{"compound": "N(CH₃)₂(a) → CH₃NCH₂(a) + H(a) on Si-terminated Mo₃Si(110) predosed to a coverage of 8.9 C atoms/nm²", "system": "1.35 nm² cell", "method": "optB88-vdW//rev-vdW-DF2", "remark": "not checked against measurements; the surface itself rearranges; may include a further rebuilding of the surface", "reaction energy (each species adsorbed separately) [eV]": 0.46}
{"compound": "rocksalt magnesium oxide", "system": "F atom occupying an O lattice site paired with a F atom occupying an O lattice site, charge +1, spin 1/2, about D2h symmetry, nucleus: O with 6 Mg at 2.09 to 2.10 Å, 4.66 Å from the atom with the most spin, mean of 8 alike", "method": "r²SCAN on HSE06 geometries", "remark": "this charge is never the stable one", "quadrupole coupling eQVzz/h of ¹⁷O [MHz]": 0.03, "net spin on the atom (in its Voronoi cell) [electrons]": 0.003}
{"compound": "reaction Ru(EtCp)2(g) + AlH3(N(CH3)3)(g) → RuAl(s) + 23/18 EtCpH(g) + 1/18 N(CH3)3(g) + 17/18 CH3NCH2(g) + 3 C2H4(g)", "system": "EtCpH: 1-ethylcyclopentadiene", "method": "optB88-vdW//rev-vdW-DF2", "remark": "this method missed its lab check, putting depositions too far uphill", "electronic reaction energy [eV]": 1.22, "reaction free energy with each gas at 1 bar (200 °C) [eV]": -1.59, "reaction free energy with each gas at 1 bar (300 °C) [eV]": -2.16, "reaction free energy with each gas at 1 bar (400 °C) [eV]": -2.72}
{"compound": "a free-standing (101) film of 6 cation layers cut from tetragonal (P42/nmc) HfO2", "system": "indexed on a 3.6 × 3.6 × 5.2 Å cell, with 2 H2O taken up on each face, doped with 1 Si for Hf per 45 Å² cell, dopants in the second cation layer at the face with the lower vacuum level before doping", "method": "r²SCAN+rVV10", "remark": "not checked against measurements; sensitive to the arrangement of H; the k-mesh can miss a band edge", "ionisation energy (face with the higher vacuum level before doping) [eV]": 6.93, "ionisation energy (face with the lower vacuum level before doping) [eV]": 6.13, "electron affinity (face with the higher vacuum level before doping) [eV]": 2.90, "electron affinity (face with the lower vacuum level before doping) [eV]": 2.09, "calculated band gap (counting any surface states) [eV]": 4.03}
{"compound": "Ni(CH2CHCH) adsorbed on Al-terminated Ni2Al3(10-11)", "method": "rev-vdW-DF2", "remark": "this method missed its lab check", "formation energy (against Ni(s), CH4(g) and H2(g)) [eV]": 1.96}
{"compound": "thermal ALD of Cu on Cu(111) from Cu(P(CH₃)₃)(acac), then Al(CH₃)₃", "system": "doses: 10 Pa for 2 s then 100 Pa for 10 s, with 5 s purges, acac: acetylacetonate", "method": "a mean-field microkinetic model on r²SCAN+rVV10//rev-vdW-DF2 (worse than guessing on published processes)", "remark": "this model missed its lab check; the model has no sink for the precursor's carbon, so any that stays limits growth; the cycles deposit an excess of the co-reactant's metal, off the film's composition, with solid Al2O3 favoured; the co-reactant alone keeps depositing its own metal", "net Cu growth per cycle (400 °C) [atoms/nm²]": 7.6}
{"compound": "H/Ge(110) (H-capped everywhere but the reacting site)", "system": "band of the Si-H stretch of SiH3 bonded to Si (2 modes per cell) at the reacting site after the step Si2H6(g) → Si2H5* + H* (at two bonded surface atoms (bare Ge and bare Ge)), 1.4 nm² cell", "method": "r²SCAN+rVV10", "remark": "not checked against measurements; the product may have lower forms", "infrared intensity (per cell, field normal to the surface) [km/mol]": 65}
{"compound": "bare m-HfO₂(001) surface", "system": "etch step CF3I(g) → CF3 (on 1 O) + I (on 2 Hf), with the surface's O-Hf and Hf-O formed, and O-Hf and Hf-O parted (CF3I breaking its C-I bond), 1.06 nm² cell", "method": "HSE06-D3(BJ)//r²SCAN+rVV10", "remark": "not checked against measurements; the surface is metastable, as it has a lower form", "activation barrier (from the adsorbed state) [eV]": 1.89, "transition-state energy (relative to the separated reactants) [eV]": 1.09, "reverse barrier [eV]": 4.46, "overall barrier (largest rise from any state to a later one) [eV]": 1.89}